Formula & Symmetry & System & Method & Computed energy band gap [eV] \\
\hline
V5Mo4 & P-3m1 & on the lattice of Nb5Mo4 & PBEsol & 0.00 \\
cesium hexabromotantalate(V) & #148 & - & HSE06 & 2.49 \\
Ba$_2$GaNbO$_6$ & #123 & ε_[100] = -1.6%, uniaxial & HSE06 & 2.10 \\
NiCu$_5$ & #10 & - & r2SCAN & 0.00 \\
Cs$_2$La$_2$TeSe$_3$ & #156 & biaxial ε$_∥$ = +1%, (11$\bar{2}$0) plane & HSE06 & 2.33 \\
MgCd$_4$S$_3$Se$_2$ & #160 & - & HSE06 & 1.74 \\
InPS2Se2 & P1 & - & DD-r²SCANH & 3.17 \\
Ti2Mo5 & I4/mmm & - & HSE06 & 0.00 \\